{"formula": "Fd-3m Bi2Ir2O7(111) on P-3m1 HfS2(0001)", "xc": "r²SCAN+rVV10 with HSE06 band edges", "remark": "this method failed a lab check: a barrier's change between two metals on one substrate", "electron barrier height [eV]": 0.233, "hole barrier height [eV]": 1.61}
{"formula": "hexagonal Re(10-11)/tetragonal ZnGeP2(110)", "xc": "r²SCAN+rVV10 with HSE06 band edges", "remark": "this method failed a lab check: a barrier's change between two metals on one substrate", "electron barrier height [eV]": 0.967, "hole barrier height [eV]": 0.900}
{"formula": "Pd(111)/YF3(111) (β-YF3 type) stack", "xc": "r²SCAN+rVV10 with HSE06 band edges", "electron barrier height [eV]": 4.87}
{"formula": "Cd2SeTe(110)/Ba interface", "xc": "r²SCAN with HSE06 band edges", "remark": "this method failed a lab check: a barrier's change between two contacts on one III–V crystal; this method failed a lab check: a barrier's change between two nitrides or other such compounds on Si or Ge", "electron barrier height [eV]": -0.169, "hole barrier height [eV]": 1.27}
{"formula": "P63/mcm Ti5Si3(10-10) on P-31m BaSb2O6(10-11)", "xc": "r²SCAN+rVV10 with HSE06 band edges", "remark": "this method failed a lab check: a barrier's change between two metals on one substrate", "electron barrier height [eV]": 0.283, "hole barrier height [eV]": 4.58}
{"formula": "pyrite-type PdAs2(100)/tetragonal BaO2(001)", "xc": "r²SCAN+rVV10 with HSE06 band edges", "remark": "this method failed a lab check: a barrier's change between two metals on one substrate", "electron barrier height [eV]": 2.50, "hole barrier height [eV]": 1.36}
{"formula": "orthorhombic IrSi(010)/zircon-type NbBO4(100)", "xc": "r²SCAN+rVV10 with HSE06 band edges", "remark": "this method failed a lab check: a barrier's change between two metals on one substrate", "electron barrier height [eV]": 0.496, "hole barrier height [eV]": 3.81}
{"formula": "Mg(0001) on YOF(0001) (rhombohedral oxyfluoride structure)", "xc": "r²SCAN+rVV10 with HSE06 band edges", "electron barrier height [eV]": 1.80}
{"formula": "hexagonal Hf2S(0001)/rhombohedral NaInSe2(10-14)", "xc": "r²SCAN+rVV10 with HSE06 band edges", "remark": "this method failed a lab check: a barrier's change between two metals on one substrate", "electron barrier height [eV]": -0.264, "hole barrier height [eV]": 2.05}
{"formula": "Au(001) on Sc2O3(110) (bixbyite structure)", "xc": "r²SCAN+rVV10 with HSE06 band edges", "electron barrier height [eV]": 3.09}
{"formula": "Ti(0001)/SrHfO3(001) (orthorhombic perovskite type) stack", "xc": "r²SCAN+rVV10 with HSE06 band edges", "electron barrier height [eV]": 0.966}
{"formula": "InP(100)/Mg interface", "xc": "r²SCAN with HSE06 band edges", "remark": "this method failed a lab check: a barrier's change between two contacts on one III–V crystal; this method failed a lab check: a barrier's change between two nitrides or other such compounds on Si or Ge", "electron barrier height [eV]": -0.00540, "hole barrier height [eV]": 1.34}
{"formula": "orthorhombic NbB(001)/cubic CaO(100)", "xc": "r²SCAN+rVV10 with HSE06 band edges", "remark": "this method failed a lab check: a barrier's change between two metals on one substrate", "electron barrier height [eV]": 1.34, "hole barrier height [eV]": 3.97}
{"formula": "Fm-3m CoSi2(110) on F-43m TaRuSb(110)", "xc": "r²SCAN+rVV10 with HSE06 band edges", "remark": "this method failed a lab check: a barrier's change between two metals on one substrate", "electron barrier height [eV]": 0.489, "hole barrier height [eV]": 0.758}
{"formula": "BeTe(110)/LaSi2 interface", "xc": "r²SCAN with HSE06 band edges", "remark": "this method failed a lab check: a barrier's change between two contacts on one III–V crystal; this method failed a lab check: a barrier's change between two nitrides or other such compounds on Si or Ge", "electron barrier height [eV]": 1.59, "hole barrier height [eV]": 0.819}
{"formula": "rhombohedral Y2C(0001)/hexagonal MoSe2(0001)", "xc": "r²SCAN+rVV10 with HSE06 band edges", "remark": "this method failed a lab check: a barrier's change between two metals on one substrate", "electron barrier height [eV]": 0.551, "hole barrier height [eV]": 0.850}